mTASK predicts that Ga2Al2N3Sb (#35) has a density of states within about 0.2 eV of the Fermi energy of 0.235 states/eV per atom.
HISS gives the yttrium hafnium oxide Y2HfO3 (#139) (on the lattice of Y2HfN3) a density of states within about 0.2 eV of the Fermi energy of 0.212 states/eV per atom.